Computed values

According to PBEsol, tetragonal AlBAs2 (space group P-4m2, no. 115) (remark: doubtful) has an average distance from the Al site to its 4 nearest neighbors of 2.406 Å.